Crystal & Space group & System & Theory & N$_v$*K* for electrons (n = 10²⁰ cm⁻³, T = 300 K) & Peak σS² along the most favorable axis relative to σS² along the least favorable axis at equal n-type doping (300 K) & Fermi surface complexity factor at 300 K for a hole concentration of 10²⁰ cm⁻³ & Thermoelectric power factor (PF) anisotropy ratio, best/worst axis, with hole doping optimised for the best axis (T = 300 K) \\
\hline
rhombohedral Ir$_4$Ge$_3$Sb$_6$Te$_3$ & R-3 & temperature: 300, doping: 20 & r2SCAN meta-GGA & 1.4 & 1.4 & 0.4 & 1.1 \\
monoclinic CuCsPSe$_3$ & P2$_1$/c & temperature: 300, doping: 20 & r2SCAN meta-GGA & 1.6 & 2.0 & 0.8 & 3.6 \\